At the PBEsol on rescaled r2SCAN geometries level, cleavage fracture on a (111) plane decorated with Pd_Rh substitutional defects in Rh (Fm3̄m) (Pd coverage 4.0 atoms nm⁻² or 1 per 4 primitive 1×1 cells, no net cell charge, cleavage through a 2.19 Å interlayer gap) (remark: not checked against measurements; may be of another magnetic state) shows a relaxed cleavage energy (sum over both faces) of 4.61 J m-2.
According to HSE06, Ge-site Nb in Ge₄SeS₃ (P1̄) (ordered alloy, site 2i, nearest neighbors S ×3, mean distance 2.44 Å, μ set to pure-element values) (remark: a hybrid suits this metal reservoir poorly; not checked against measurements) has a defect formation energy E^f for a mid-gap Fermi level of -0.41 eV, a defect charge state q (E_F at midgap) of 0.00 e, a formation energy E_f of the defect with charge +2 for a Fermi level at the top of the valence band of -0.95 eV, a formation energy E_f of the defect with charge +1 for a Fermi level at the top of the valence band of -0.90 eV, a formation energy E_f of the defect with charge 0 for a Fermi level at the top of the valence band of -0.41 eV and a formation energy E_f of the defect with charge -1 for a Fermi level at the top of the valence band of 0.93 eV.
According to DD-r2SCAN, Y-site Mn in cubic Y₂O₃ (Y site, CN = 6 (O), d_avg = 2.28 Å, M = 4 μB (q = 0), 5 μB (q = -1)) has a generalized coordinate change ΔQ, charge states 0/-1 of 3.06 amu^½ Å and a max. atomic displacement, 0/-1 of 0.30 Å.
According to optB88-vdW//rev-vdW-DF2, Ta(CH₃)₂(NH)Cl* dissociation into Ta(CH₃)₂Cl* + NH* on the nitrogen-terminated (101̄1) surface of ε-TaN (remark: the same calculation in rev-vdW-DF2 missed its lab check) has a reaction barrier measured from the adsorbed reactant of 0.84 eV.
At the RPBE//rev-vdW-DF2 level, the reaction SiH4* → SiH3* + H* on Ni-terminated δ-Ni2Si(100) (axes b < a < c) precovered with 13.4 Si per nm² (1.05 nm² cell) (remark: the surface itself rearranges; it binds differently on the clean surface) shows a ΔE_TS relative to the clean surface (gas-phase reference for both) of 1.91 eV.
According to B3LYP-D4/C-PCM with no outer waters, [TeOF₃(OH)]2- in aqueous media (square pyramidal, singlet) has a minimum bond length r_min(Te–F) of 2.142 Å, a longest Te–F bond of 2.222 Å, a bond distance between tellurium and the oxo oxygen of 1.853 Å and a length of the Te–O(H) bond of 2.091 Å.
According to r2SCAN+rVV10, the band of the antisymmetric Hf-N stretch of NH2 bonded to Hf (mixed with the motion of the slab's own bonds; the higher in wavenumber of 2 such; one mode per cell) at the reacting site after the step N-H* + N-Hf(NH2)3* → (N)2Hf(NH2)2* + NH3 (earlier: HfCl4 binds at N-H and loses Cl as HCl, then NH3 replaces the grafted group's Cl with NH2, releasing HCl (three times)) on β-Si3N4(0001) with 6.0 NH2 and 6.0 NH per nm² (1.5 nm² cell) (remark: the product may have lower forms) has a mean internuclear distance r of the bonds taking part in the stretch of 2.096 Å and a k_∥ (Cartesian, interatomic, along the bond) of 13.2 eV/Å².
According to r2SCAN on HSE06 geometries, Ti-site Cr in anatase TiO₂ (I4₁/amd) (charge +2, spin 1, about Cs symmetry, nucleus: O with 3 Ti at 1.92 to 1.99 Å, 4.35 Å from the atom with the most spin, mean of 2 alike) (remark: a lower, rearranged state exists; the ground state is unsure; in a test radical the isotropic part was over 25% off the all-electron value) has an isotropic ¹⁷O HFCC of -4.13 MHz and a ¹⁷O anisotropic HFCC A_aniso (A∥ = A_iso + 2A_aniso) of -3.11 MHz.